amorphous Fe–Co–B (70 at.% Fe, 6 at.% Co and 24 at.% B) by r2SCAN (remark: a learned potential made the glass) → harmonic heat capacity (100 K) 0.226 J/(g K), harmonic heat capacity (150 K) 0.330 J/(g K), harmonic heat capacity (200 K) 0.395 J/(g K), harmonic heat capacity (250 K) 0.437 J/(g K), harmonic heat capacity (300 K) 0.465 J/(g K), harmonic heat capacity (400 K) 0.498 J/(g K)
amorphous Si–Te–S (46 at.% Si, 31 at.% Te and 23 at.% S) by r²SCAN+rVV10 (remark: a learned potential made the glass) → harmonic heat capacity (500 K) 0.394 J/(g K), harmonic heat capacity (600 K) 0.401 J/(g K)
amorphous La78Ta14Zr8 oxide by r²SCAN+rVV10 (remark: a learned potential made the glass) → harmonic heat capacity (500 K) 0.370 J/(g K), harmonic heat capacity (600 K) 0.378 J/(g K)
amorphous In–Ge–Te (14 at.% In, 11 at.% Ge and 75 at.% Te) by r²SCAN+rVV10 (remark: a learned potential made the glass) → harmonic heat capacity (500 K) 0.206 J/(g K), harmonic heat capacity (600 K) 0.207 J/(g K)